Simulation summary

ZnHfN2(11-20) in R-3m, 5.0 Å film by r²SCAN => electron affinity 2.69 eV
CaZnSbH in R-3m, (11-20) surface, 4.3 Å film by optB88-vdW => electron affinity 2.79 eV
aluminum selenide(110) in Imm2, 14.5 Å film by HSE03 => electron affinity 3.79 eV
B1 sodium chloride(001), 11.2 Å film by MS2 => electron affinity 1.20 eV [expt.: NaCl (Fm-3m): electron affinity = 0.5 eV]
CsUAuTe3 in Cmcm, (110) surface, 4.2 Å film by PBEsol => electron affinity 3.52 eV
PbSnS2(010) in C2/m, 4.1 Å film by PBEsol => electron affinity 3.32 eV
CoCrS2Br2 in P21/m, two-dimensional crystal, 1 layer by HSE03 => electron affinity 5.16 eV
Ca2PtO4(100) in Pbam, 5.7 Å film by HSE06 => electron affinity 3.50 eV